| Compound | System | Functional | Remark | Result |
|---|---|---|---|---|
| MeCp adsorbed on Ir(211) | - | r2SCAN+rVV10//rev-vdW-DF2 | the same calculation in rev-vdW-DF2 missed its lab check | formation energy with CH4(g) and H2(g) as reference states 3.98 eV |
| amorphous SiO2 with 4.1 OH groups/nm² | C atom (in a molecule with no bond to the surface; bonded to 2 H, C and S) of intact adsorbed BuSH, coverage 0.69 × 10¹⁴ cm⁻² | r2SCAN+rVV10 | one small patch, and a learned potential made the glass; the surface is metastable, as it has a lower form | d(C–H) 1.09 Å; C–C bond length 1.52 Å; d(C–S) 1.82 Å; vertical distance above the highest heavy atom of the adsorbate-free surface -0.2 Å |